First-principles data

We ran DD-r²SCANH on RbKMn2Cl6 (Cmmm) and found that its highest spin moment of any atom is 4.637 Bohr magnetons.

When VAlF5 (Immm, #71) is calculated with r²SCAN, the highest spin moment of any atom is 2.406 Bohr magnetons.

We ran MS1 on a sheet of MnS2 (P63mc) (1 layer) and found that its highest spin moment of any atom is 2.886 Bohr magnetons.

When VNbO4 (Cmm2, #35) is calculated with HSE06, the highest spin moment of any atom is 1.561 Bohr magnetons.